At the rev-vdW-DF2 level, AlCl₃ adsorbed on the Al-terminated Al₃Ta(110) surface pre-covered by 8.6 F nm⁻² (1.4 nm² cell) (remark: this method missed its lab check on clean surfaces; the surface itself rearranges; it binds differently on the clean surface) shows a change in adsorption energy from the clean surface (positive if weaker) of 0.99 eV.